When the pre-reactive complex for the oxidative addition reaction RhCl₃ + SiHCl₃ → RhH(SiCl₃)Cl₃ in the gas phase (singlet spin state) is calculated with ωB97X-D3(BJ) (remark: a ground state's spin is unsure), the relative entropy at 298 K and 1 bar (vs. separated reactants) is -175.1 J/(mol K).
When V_O-Y_Hf in monoclinic HfO₂ (space group #14) (O site (3 × Hf, 2.04–2.14 Å), q = +1) is calculated with r2SCAN meta-GGA, the Bader charge of one O atom 4.5 Å from the defect center is -1.33 e, the Bader charge of one O atom 4.7 Å from the defect center is -1.36 e, the Bader charge of one O atom 5.1 Å from the defect center is -1.33 e and the Bader charge of one Hf atom 5.2 Å from the defect center is 2.65 e.
We ran ωB97X-D3(BJ) on the saddle point for gas-phase formation of CH₃SiCl(CH₃)SiF₂CH₃ from SiCl(CH₃)₃ and SiF₂ by insertion (singlet PES) and found that its distance between the Si and C atoms of the bond being broken is 2.15 angstrom, its Si-C Mayer bond order (breaking bond) is 0.58, its d(Si–Si) of the forming bond is 2.35 angstrom, its forming-bond Si-Si bond order (Mayer) is 0.85, its incipient Si–C bond distance is 2.20 angstrom and its MBO(Si···C) for the bond being formed is 0.55.
When the etch step (*N)SiF3 + HCl(g) → *NH + SiClF3(g) (HCl breaking the last Si-N back bond; once the site has reacted with 2 HF) on amorphous Si3N4 with 4.3 NH2 and 4.3 NH per nm² (at the Si that starts bonded to F at 1.57, F at 1.58, F at 1.59 and N at 1.68 Å, whose 1.68 Å bond breaks, 1.16 nm² cell) is calculated with HSE06-D3(BJ)//r2SCAN+rVV10 (remark: one patch of a glass that a learned potential made; one site of one small amorphous model; the reference surface relaxed to a lower form; the surface is metastable, as it has a lower form), the computed thin-slab bandgap (before the etch step, surface states included) is 4.88 eV, the E_HOMO − E_vac of the slab before reaction is -5.74 eV and the vacuum-aligned LUMO level of the starting slab is -0.86 eV.
When Zr(NMe2)4 adsorbed on Si(111), with one Cl on each top Si atom (coverage 0.87 per nm², intact) is calculated with rev-vdW-DF2//r2SCAN+rVV10 (remark: not checked against measurements; the gap nearly closes, so it's sensitive to the cell and method), the adsorption energy (negative if bound) is -0.58 eV.
We ran harmonic transition-state theory on RPBE//rev-vdW-DF2 on the reaction AlH(CH₃)₂I(a) + Cu(a) → AlH(CH₃)I(a) + Cu(CH₃)(a) on Al/Cu-terminated (001) η2-CuAl (axis setting b < c < a) and found that its log10(k_f/s⁻¹) at 200 °C, per site at unit coverages is 4.1, its log10(k_f/s⁻¹) at 300 °C, per site at unit coverages is 5.4, its log10(k_f/s⁻¹) at 400 °C, per site at unit coverages is 6.4 and its log10 of the site-normalized backward rate constant in s⁻¹ at unit coverages, 300 °C is 2.6.
When Sn_C-Be_C in cubic diamond (C) (charge -1, spin 1/2, about C3v symmetry, nucleus: C with 3 C at 1.52 Å, 1 Be at 1.62 Å and 1 Sn at 2.46 Å, 1.62 Å from the atom with the most spin, mean of 3 alike) is calculated with r2SCAN on HSE06 geometries, the N↑ − N↓ in the atom's Voronoi cell is 0.057 electrons.
We ran r2SCAN meta-GGA on an In vacancy near the Al₂O₃/InP(001) interface with In termination (interface 1, upper (001) surface of InP, cation-terminated, adjoining Al₂O₃: site 1.2 Å within InP, bonded to 2 O + 2 P) (remark: one site in one model; the defect moves or rebonds away from this site; includes a wider rearrangement of the stack; not converged with the cell's size; a charge may be bound only by the small cell; the same calculation in HSE06 missed its lab check) and found that its +3/+1 trap level above the InP valence band edge is 0.15 eV.
We ran rev-vdW-DF2 on the reaction Al(N(CH3)2)(Cp)* → Al(Cp)* + N(CH3)2* on Al-terminated D023-ZrAl3(110) (remark: this method missed its lab check) and found that its activation barrier relative to the adsorbed reactant is 0.78 eV.
We ran r2SCAN + T-matrix and Boltzmann transport on the point defect Cr_Zn in wurtzite ZnO (charge state +1, 3 unpaired electrons, free-carrier scattering neglected, defect concentration 1 × 10²⁰ cm⁻³) (remark: this method missed its lab check on dopants that give free carriers; the defect's scattering is probably a little low; leaves out scattering by the defect's spin or reorientation) and found that its ⟨τ_ph-def⁻¹⟩ at 1.5 THz is 9.8 ns⁻¹, its ⟨τ_ph-def⁻¹⟩ at 2 THz is 35 ns⁻¹, its ⟨τ_ph-def⁻¹⟩ at 3 THz is 28 ns⁻¹ and its ⟨τ_ph-def⁻¹⟩ at 4 THz is 22 ns⁻¹.
We ran rev-vdW-DF2 on dmbd adsorbed on Al/Ru-terminated RuAl(110) (dmbd: 2,3-dimethylbutadiene) and found that its minimum bond length from adsorbed-species carbon to surface ruthenium is 2.23 angstrom and its maximum C-C bond length within the adsorbate is 1.52 angstrom.
When Ti_Mg-Al_Mg in MgO (space group #225) (charge +1, spin 1, about C2v symmetry, nucleus: Ti with 6 O at 2.14 to 2.17 Å, part of the defect and with the most spin) is calculated with HSE06 hybrid DFT (remark: transition-metal guests' couplings missed their lab check; much of the isotropic part may be the PAW potential's error; the orbital term is left out, and may be large), the isotropic hyperfine parameter a for ⁴⁷Ti is 38.1 MHz.
We ran binary-encounter-Bethe (BEB) theory on G0W0 levels//ωB97X-D3(BJ) on gaseous OsS3 (name: osmium trisulfide) (remark: not checked against measurements) and found that its Maxwellian-averaged ionization rate coefficient at an electron temperature of 2 eV is 6.7e-16 m³/s, its Maxwellian-averaged ionization rate coefficient at an electron temperature of 3 eV is 5.1e-15 m³/s, its Maxwellian-averaged ionization rate coefficient at an electron temperature of 5 eV is 3e-14 m³/s and its Maxwellian-averaged ionization rate coefficient at an electron temperature of 10 eV is 1.4e-13 m³/s.
When a Ga atom (bonded to 4 O at 1.81 to 1.86 Å) in amorphous multicomponent oxide with In, Ga and Zn cations in a mole ratio of 2:1:1 (pristine, quenched model 8) is calculated with r2SCAN meta-GGA (remark: such values missed their lab check; a learned potential made the glass), the quadrupole interaction constant C_Q of the ⁷¹Ga nucleus is 20.0 MHz and the electric field gradient asymmetry parameter is 0.49.
When the aqueous cleavage of the Si-Si bond of SiH2(SiH3)-SiH3 (a cluster model of silicon) by water (1 further explicit water, in pure water, direct path with no adduct) is calculated with ωB97M-V/SMD//B3LYP-D4 (remark: this method missed its lab check), the Gibbs free energy of activation ΔG‡ at 25 °C for the greatest climb from the reactants or any previously reached minimum is 158.5 kJ mol⁻¹ and the log10 of the reaction rate per bond in 1/s from the Eyring equation for pure water at 25 °C is -15.0.
When a bilayer of PtSSe (S-Pt-Se from the bottom) on GaS in AbbA CbA stacking (sites lettered from the bottom, anions in capitals, strained to a common lattice) is calculated with rev-vdW-DF2 (remark: not checked against measurements; sensitive to the choice of valence shells), the stacking energy relative to AbbA BaC is -14.22 meV per unit cell and the distance from the top atomic plane of the lower layer to the bottom atomic plane of the upper layer is 2.845 angstrom.
When the reaction Si-O + H2 → Si-H + H-O of one molecule with one Si-O bond in amorphous Hf2Si2O5N2 (at one 1.63 Å bond picked as typical, with the attacked Si bonded to 1 O and 3 N, and the leaving O to 2 Si at an angle of 132° to the bond) is calculated with transition-state theory on r2SCAN+rVV10 (remark: not checked against measurements; a learned potential made the glass; the highest of 2 saddles; rough, as the saddle's unstable mode wasn't resolved; the attacked bond doesn't fully break; a higher saddle may lie on the way; the search may have missed a lower form; no tunnelling or back reaction), the log₁₀(k_0/s⁻¹) at 25 °C, with the zero-point term absorbed into the prefactor k_0 is 10.2, the log₁₀(k_0/s⁻¹) at 400 °C, with the zero-point term absorbed into the prefactor k_0 is 11.1 and the log₁₀(k_0/s⁻¹) at 900 °C, with the zero-point term absorbed into the prefactor k_0 is 11.3.
We ran DD-PBE0 on HSE06 geometries on C on O's site next to Y on Al's site in alpha-Al2O3 (space group R-3c) (charge +1, spin 1/2, about C1 symmetry, nucleus: O with 1 C at 1.54 Å and 3 Al at 1.88 to 2.07 Å, 1.54 Å from the atom with the most spin) (remark: a lower, rearranged state exists) and found that its ¹⁷O isotropic hyperfine coupling constant is -4.38 MHz, its ¹⁷O anisotropic hfi parameter (A∥ − a)/2 is -7.44 MHz, its ¹⁷O quadrupole coupling constant is -8.52 MHz and its N↑ − N↓ in the atom's Voronoi cell is 0.034 electrons.
We ran r2SCAN ΔSCF on an O atom (neighbours Ga at 1.96 Å (which has 4 O), In at 2.07 Å (5 O), In at 2.08 Å (5 O); 3.62 Å from the defect) at interstitial H (charge -1; as H on metal; nearest metals Ga at 1.7 Å, In at 2.3 Å, Ga at 2.9 Å, Ga at 3.2 Å and In at 3.3 Å) in amorphous InGaO_x (In/Ga = 3/1) (remark: not checked against measurements; a learned potential made the glass; usually not the lowest form at this charge; without the cell's charged background, about 0.2 eV higher per unit of positive charge) and found that its XPS chemical shift ΔE_b of the O 1s level relative to its mean in the defect-free film is -0.58 eV.
When Zr_Al-Ca_Al in wurtzite AlN (space group #186) (charge -1, spin 1/2, about Cs symmetry, nucleus: Al with 4 N at 1.87 to 1.92 Å, 3.0 Å from the atom with the most spin) is calculated with r2SCAN on HSE06 geometries, the ²⁷Al C_Q is -2.65 MHz and the N↑ − N↓ in the atom's Voronoi cell is 0.017 electrons.
We ran r2SCAN on HSE06 geometries on La on Zr's site next to Ti on Hf's site in HfZrO4 (space group Pc) (polar orthorhombic phase, Hf and Zr in alternate (001) planes, charge 0, spin 1/2, about C1 symmetry, nucleus: Zr with 7 O at 2.03 to 2.29 Å, 2.17 Å from the atom with the most spin) (remark: a lower, rearranged state exists; the isotropic part lacks core polarization; in a test radical the isotropic part was over 25% off the all-electron value) and found that its ⁹¹Zr anisotropic hyperfine coupling constant b (A∥ = a + 2b) is -0.46 MHz.
We ran RPBE//r2SCAN+rVV10 on the reaction NH2(surface) + HCl(g) → Cl(surface) + NH3(g) on GaN (0001) face bearing NH₃ on one in four first-layer Ga atoms and NH₂ on all the others, once Cl has displaced 8.6 NH₂/nm² (1.05 nm² supercell) (remark: not checked against measurements; the polar slab has an unscreened field) and found that its mean ΔE_rxn from zero up to this coverage is -0.76 eV and its mean energy change of the reaction on going from 5.7 nm⁻² to this coverage is -0.44 eV.
When a surface Rh atom (bonded to 9 Rh, and to Cl of the adsorbate; level with the adsorbate-free surface's top heavy atom; one of 4 alike) beside the adsorbed product of the step SiCl4 → SiCl3* + Cl* on bare Rh(111) (coverage 1.01 per nm²) is calculated with r2SCAN ΔSCF on r2SCAN+rVV10 geometries (remark: its lab check passed, but had no case like this; the product may have lower forms), the E_B(Rh 3d5/2) (E_F = 0, calibrated to one experimental line) is 306.88 eV, the Rh 3d5/2 binding energy shift relative to the substrate peak is -0.34 eV, the initial-state term of ΔE_B(Rh 3d5/2) relative to the substrate line is -0.39 eV and the Rh 3d5/2 XPS shift due to final-state effects, measured from the substrate's own peak is 0.05 eV.
We ran r2SCAN+rVV10 on the band of the Ir-O stretch of O bonded to Ir and Mo (2 modes per cell) at the reacting site before the step MoO2Cl* → MoO2* + Cl* (earlier: MoO2Cl2 dissociates at its bond to Cl) on bare Ir(111) (1.0 nm² cell) (remark: such values missed their lab check in r2SCAN+rVV10) and found that its harmonic vibrational frequency (intensity-weighted average) is 369 cm^-1.